Simulation summary

* (010) RhSiTe surface (No. 14), top layer Si, then Te, from the bulk band edges: DFT (r2SCAN) ionization potential 5.38 eV